According to rSCAN, ZrSiC2 in R3m (+1.6% uniaxial strain along [0001]) has an electron effective mass of 0.51 electron masses.
According to AM05, Li2Cl3 in R-3c, No. 167 (remark: doubtful: it includes the strain energy of another functional's geometry) has a formation energy of -1.2 eV per atom.